Computed values

compound & space group & method & reflectance at a wavelength of 450 nm [%] & reflectance at a wavelength of 550 nm [%] & reflectance at a wavelength of 633 nm [%] & reflectance at a wavelength of 650 nm [%] \\
\hline
Ag3Au3In2 & Pmmm & r2SCAN meta-GGA & 73 & 79 & 81 & 81 \\
tetragonal Mg-Fe-Rh compound MgFeRh & P4/nmm & r2SCAN meta-GGA & 56 & 54 & 57 & 57 \\
Li4Pt3Si & R32 & r2SCAN meta-GGA & 48 & 50 & 50 & 50 \\
Ti2NiSi2 & C2/m & r2SCAN meta-GGA & 48 & 49 & 51 & 52 \\